| formula | system | functional | remark | log10 of the uptake rate on TiN(100) over that on Si<sub>3</sub>N<sub>4</sub> at 150 °C | log10 of the uptake rate on TiN(100) over that on Si<sub>3</sub>N<sub>4</sub> at 250 °C |
|---|---|---|---|---|---|
| bare TiN(100) versus amorphous Si3N4 with 4.3 NH2 and 4.3 NH per nm² | initial uptake of RuO4 after the inhibitor isopropanol (100 Pa; a full layer wherever it stays), precursor at 10 Pa | transition-state theory on optB88-vdW//r2SCAN+rVV10 (no better than guessing on published processes) | r2SCAN+rVV10 missed its lab check on sticking probabilities; first steps on ideal surfaces, not a film's selectivity; one patch of a glass that a learned potential made; the slab has a lower form; this approach missed its lab check on selectivity; uptake on Si3N4 is rough; uptake on TiN(100) is rough | 7.9 | 7.3 |